Formula & System & Method & Remark & Result \\
\hline
SnS-type monolayer of Pb$_{2}$SeTe (Pb and Se above, Pb and Te below) & optimized after seeding polar displacements & DFT-r2SCAN & not checked against measurements & valence band maximum relative to the vacuum above -4.502 eV; conduction band minimum relative to the vacuum above -3.099 eV \\
single-layer NbOI$_{2}$ with the NbOI$_{2}$ structure & strain of +2% along the halogen-bridged axis, metal-oxygen chain lattice constant held, relaxed from polar initial positions & HSE06 on r2SCAN+rVV10 geometries & not checked against measurements & valence band maximum relative to the vacuum above (at X) -5.910 eV; conduction band minimum relative to the vacuum above (at Γ) -4.164 eV \\
antiparallel bilayer of WGe2N4 in AbBcBbA BaAcAaB stacking & stacking written from the bottom layer up, anion sites capitalized & r2SCAN+rVV10 & not checked against measurements & valence band maximum relative to the vacuum above (at 0.03 of the way from Γ to K) -5.254 eV; share of the valence band maximum on layer 1 from the bottom 50 %; share of the valence band maximum on layer 2 from the bottom 50 %; conduction band minimum relative to the vacuum above (at K) -3.947 eV; share of the conduction band minimum on layer 1 from the bottom 50 %; share of the conduction band minimum on layer 2 from the bottom 50 % \\
α-In$_{2}$Se$_{3}$-type AlInS$_{2}$Se monolayer, atomic planes S/Al/Se/In/S from bottom to top & optimized from a polar initial structure, lower metal tetrahedrally and upper metal octahedrally coordinated & DFT-r2SCAN & not checked against measurements; another form is lower than the polar one & valence band maximum relative to the vacuum above -6.830 eV; conduction band minimum relative to the vacuum above -5.222 eV \\
PtSSe (Se-Pt-S from the bottom) on ZrS$_{2}$ bilayer in AbC BcA stacking & stacking listed bottom to top, anions in uppercase, layers strained to a common in-plane lattice constant & DFT (LDA) & not checked against measurements & valence band maximum relative to the vacuum above -6.506 eV; conduction band minimum relative to the vacuum above -6.109 eV \\
monolayer H-MoTe2 on a polar monolayer of CuBiP2S6 & √3×√3 on 1×1 cells, rotated by 30°, the polar layer strained to fit, the polar layer's dipole away from H-MoTe2, which lies on its side without the Cu & r2SCAN+rVV10 & not checked against measurements & valence band maximum relative to the vacuum above (at Γ in the supercell's folded zone) -5.072 eV; share of the valence band maximum on layer 1 from the bottom 0.00 %; share of the valence band maximum on layer 2 from the bottom 100 %; conduction band minimum relative to the vacuum above (at K in the supercell's folded zone) -3.967 eV; share of the conduction band minimum on layer 1 from the bottom 89 %; share of the conduction band minimum on layer 2 from the bottom 11 % \\
bilayer of H-MoSTe (Te-Mo-S from the bottom) on H-MoSTe (S-Mo-Te from the bottom) in AbA BaB stacking & stacking written from the bottom layer up, anion sites capitalized & HSE06 on r2SCAN+rVV10 geometries & not checked against measurements & valence band maximum relative to the vacuum above (at Γ) -6.301 eV; share of the valence band maximum on layer 1 from the bottom 50 %; share of the valence band maximum on layer 2 from the bottom 50 %; conduction band minimum relative to the vacuum above (at 0.59 of the way from Γ to K) -4.957 eV; share of the conduction band minimum on layer 1 from the bottom 50 %; share of the conduction band minimum on layer 2 from the bottom 50 % \\
6L WSe$_{2}$ with layer sequence AbA–BcB–CaC–BcB–CaC–BcB (bottom to top) & stacking written from the bottom layer up, anion sites capitalized & DFT (LDA) & not checked against measurements & valence band maximum relative to the vacuum above -5.022 eV; conduction band minimum relative to the vacuum above -4.070 eV \\
bilayer of GaSe-type GaInS2 (S-Ga-In-S from the bottom) in AbbA BaaB stacking & stacking written from the bottom layer up, anion sites capitalized & optB86b-vdW & not checked against measurements & valence band maximum relative to the vacuum above -6.549 eV; conduction band minimum relative to the vacuum above -5.138 eV \\
WSi$_{2}$N$_{4}$/WSi$_{2}$N$_{4}$ bilayer at 0° twist in AbBcBbA BcCaCcB registry & -2% in-plane biaxial strain, sites labeled bottom to top, uppercase for anions and lowercase for cations & DFT (LDA) & not checked against measurements & valence band maximum relative to the vacuum above -5.534 eV; conduction band minimum relative to the vacuum above -3.267 eV \\
AbbA BaaB Ga$_{2}$SeTe homobilayer of GaSe-type layers, sequence Se-Ga-Ga-Te / Te-Ga-Ga-Se from the bottom up & stacking written from the bottom layer up, anion sites capitalized & rev-vdW-DF2 with spin-orbit coupling & not checked against measurements & valence band maximum relative to the vacuum above (at Γ) -5.305 eV; share of the valence band maximum on layer 1 from the bottom 50 %; share of the valence band maximum on layer 2 from the bottom 50 %; conduction band minimum relative to the vacuum above (at Γ) -4.621 eV; share of the conduction band minimum on layer 1 from the bottom 50 %; share of the conduction band minimum on layer 2 from the bottom 50 % \\
a bilayer of WSiGeN4 (N-Ge-N-W-N-Si-N from the bottom) on MoSi2N4 in AbBcBbA CbBaBbC stacking & sites lettered from the bottom, anions in capitals, strained to a common lattice & HSE06 on r2SCAN+rVV10 geometries & not checked against measurements & valence band maximum relative to the vacuum above (at Γ) -5.217 eV; share of the valence band maximum on layer 1 from the bottom 94 %; share of the valence band maximum on layer 2 from the bottom 6 %; conduction band minimum relative to the vacuum above (at K) -3.072 eV; share of the conduction band minimum on layer 1 from the bottom 100 %; share of the conduction band minimum on layer 2 from the bottom 0.00 % \\
bilayer ZnCl$_{2}$ in the CdI$_{2}$ structure, parallel, AbC BcA stacked & stacking written from the bottom layer up, anion sites capitalized & optB86b-vdW & not checked against measurements & valence band maximum relative to the vacuum above -7.897 eV; conduction band minimum relative to the vacuum above -3.556 eV \\
single CuInP$_{2}$S$_{6}$-type layer of CuInP$_{2}$Se$_{6}$ & P$_{up}$ state at a biaxial strain of +1%, relaxed from a polar geometry & PBEsol with spin-orbit coupling & not checked against measurements & valence band maximum relative to the vacuum above (at Γ) -5.393 eV; conduction band minimum relative to the vacuum above (at Γ) -4.484 eV \\
HfSSe (S-Hf-Se from the bottom) on HfS$_{2}$ bilayer in AbC BcA stacking & stacking listed bottom to top, anions in uppercase, layers strained to a common in-plane lattice constant & DFT (LDA) & not checked against measurements & valence band maximum relative to the vacuum above -5.740 eV; conduction band minimum relative to the vacuum above -5.556 eV \\
ZrSSe-on-GaSe heterobilayer in the AbbA CbA stacking, ZrSSe planes S-Zr-Se bottom to top & stacking listed bottom to top, anions in uppercase, layers strained to a common in-plane lattice constant & HSE06 on r2SCAN+rVV10 geometries & not checked against measurements & valence band maximum relative to the vacuum above (at 0.18 of the way from Γ to K) -6.289 eV; share of the valence band maximum on layer 1 from the bottom 88 %; share of the valence band maximum on layer 2 from the bottom 12 %; conduction band minimum relative to the vacuum above (at M) -5.031 eV; share of the conduction band minimum on layer 1 from the bottom 1 %; share of the conduction band minimum on layer 2 from the bottom 99 % \\
monolayer TaOClI (NbOI$_{2}$ type, ordered Cl/I bridges, metals paired across the chlorine bridges) & optimized after seeding polar displacements & PBEsol with spin-orbit coupling & not checked against measurements; it has no polar well & valence band maximum relative to the vacuum above (at 0.08 of the way from X to S) -5.445 eV; conduction band minimum relative to the vacuum above (at Y) -4.661 eV \\
bilayer of GaSe-type GaInTe2 (Te-Ga-In-Te from the bottom) on GaSe-type GaInTe2 (Te-In-Ga-Te from the bottom) in AbbA BccB stacking & stacking written from the bottom layer up, anion sites capitalized & rev-vdW-DF2 & not checked against measurements & valence band maximum relative to the vacuum above -5.229 eV; conduction band minimum relative to the vacuum above -4.464 eV \\
parallel two-layer stack with ZrS$_{2}$ (AbC) below and MgCl$_{2}$ (BcA) above & stacking listed bottom to top, anions in uppercase, layers strained to a common in-plane lattice constant & r2SCAN+rVV10 & not checked against measurements & valence band maximum relative to the vacuum above (at Γ) -6.708 eV; share of the valence band maximum on layer 1 from the bottom 100 %; share of the valence band maximum on layer 2 from the bottom 0.00 %; conduction band minimum relative to the vacuum above (at M) -5.258 eV; share of the conduction band minimum on layer 1 from the bottom 100 %; share of the conduction band minimum on layer 2 from the bottom 0.00 % \\
SnS-type monolayer of Si$_{2}$STe (Si and S above, Si and Te below) & optimized after seeding polar displacements & HSE06 on r2SCAN+rVV10 geometries & not checked against measurements; another form is lower than the polar one & valence band maximum relative to the vacuum above (at 0.78 of the way from Γ to X) -4.777 eV; conduction band minimum relative to the vacuum above (at 0.11 of the way from Y to S) -3.510 eV \\
Al$_{2}$SeTe$_{2}$ monolayer, α-In$_{2}$Se$_{3}$ structure, tellurium-aluminum-selenium-aluminum-tellurium from the bottom & optimized from a polar initial structure, lower metal tetrahedrally and upper metal octahedrally coordinated & HSE06 on r2SCAN+rVV10 geometries & not checked against measurements & valence band maximum relative to the vacuum above (at Γ) -6.097 eV; conduction band minimum relative to the vacuum above (at 0.96 of the way from Γ to M) -4.355 eV \\
GaSe multilayer (N = 4) with stacking sequence (AbbA)(BccB)(AbbA)(BaaB) & stacking written from the bottom layer up, anion sites capitalized & rev-vdW-DF2 & not checked against measurements & valence band maximum relative to the vacuum above -5.424 eV; conduction band minimum relative to the vacuum above -4.397 eV \\
a bilayer of H-WSTe (Te-W-S from the bottom) on H-WSTe (S-W-Te from the bottom) in AbA BcB stacking & sites lettered from the bottom, anions in capitals & optB86b-vdW & not checked against measurements & valence band maximum relative to the vacuum above -5.894 eV; conduction band minimum relative to the vacuum above -4.800 eV \\
a parallel bilayer of MgBr2 on HfSe2 in AbC BcA stacking & sites lettered from the bottom, anions in capitals, strained to a common lattice & HSE06 on r2SCAN+rVV10 geometries & not checked against measurements & valence band maximum relative to the vacuum above (at Γ) -6.114 eV; share of the valence band maximum on layer 1 from the bottom 100 %; share of the valence band maximum on layer 2 from the bottom 0.00 %; conduction band minimum relative to the vacuum above (at M) -4.737 eV; share of the conduction band minimum on layer 1 from the bottom 100 %; share of the conduction band minimum on layer 2 from the bottom 0.00 % \\